Computed values

## formation of HCO* and H* from HCHO* on the Mo(110) slab with Cp preadsorbed at a surface density of 2.3 nm⁻², 1.75 nm² of surface per periodic cell
rev-vdW-DF2 results
remark: this method missed its lab check on clean surfaces' barriers; the clean surface's cell may differ in width
ΔΔE_TS (covered − clean, each vs. gas phase): -0.02 eV

## reaction Ru(Me-amd)2(CO)2* → Ru(Me-amd)2(CO)* + CO* on Ru(10-15) precovered with 5.9 O per nm², 1.69 nm² cell, Me-amd: N,N'-dimethylacetamidinate
r²SCAN+rVV10//rev-vdW-DF2 results
remark: the same calculation in rev-vdW-DF2 missed its lab check on clean surfaces' barriers; the layer rearranges into a higher form than its reference, and a lower one may exist; the search may have missed a lower arrangement of the layer; only an estimate, as no saddle converged; it binds differently on the clean surface
ΔΔE_TS (covered − clean, each vs. gas phase): 2.08 eV

## the reaction IrF6* → IrF5* + F* on Ir(211) precovered with 7.3 NH per nm², 1.09 nm² cell
optB88-vdW//rev-vdW-DF2 results
remark: the same calculation in rev-vdW-DF2 missed its lab check on clean surfaces' barriers; the layer rearranges into a higher form than its reference, and a lower one may exist; the clean surface's value is doubtful
ΔΔE_TS (covered − clean, each vs. gas phase): 0.52 eV

## reaction Rh(C2H4)2(acac)* → Rh(C2H4)(acac)* + C2H4* on Rh(211) precovered with 4.5 Si per nm², 1.78 nm² cell, acac: acetylacetonate
RPBE//rev-vdW-DF2 results
remark: it binds differently on the clean surface
ΔΔE_TS (covered − clean, each vs. gas phase): 0.64 eV